First-principles data

With MACE-MPA-0+D3(BJ) (machine-learned potential), we obtain for orthorhombic Mg₄HgSeTe₄ in Imm2 a Voigt–Reuss–Hill shear modulus of 12.58 GPa, a polycrystalline Young's modulus (Hill) of 34.22 GPa, a maximum zone-centre phonon frequency ω_max of the modelled cell of 286.1 1/cm, a VRH Poisson's ratio of 0.360, a polycrystalline longitudinal sound velocity of 3.545 km s⁻¹ and a transverse elastic wave velocity in the polycrystal of 1.659 km s⁻¹. Calculations on a monoclinic Ba₂InPbP(0 1 0) slab in P2₁/m (4.7 Å slab) with HSE06 yield a calculated Eg of 0.6 eV.